First-principles data

BaGeO2, free-standing 2D crystal
functional: GGA-PBE
calculated smallest direct gap: 2.213 eV

TiSiO4 (I-4)
functional: revPBE
calculated smallest direct gap: 4.186 eV